Simulation summary

HfRh2Ga (I4/mmm), Pt substituting for Rh, 1 in 16 / PET-OMat-S (machine-learned potential) / ΔE_sub 0.01 eV
intermetallic CoNi2Cu (P4/mmm), Mn_{Cu}, 1 in 8 / SevenNet-0 (machine-learned potential) / ΔE_sub -0.30 eV
Mo2RuAl5 (P4/mmm), Fe substituting for Ru, 1 in 4 / optB88-vdW (remark: doubtful: it includes the strain energy of another functional's geometry) / ΔE_sub -0.47 eV
intermetallic Sr4HgPb2 (R-3m), K_{Sr} (7-fold site), 1 in 16 / PBEsol / ΔE_sub 1.31 eV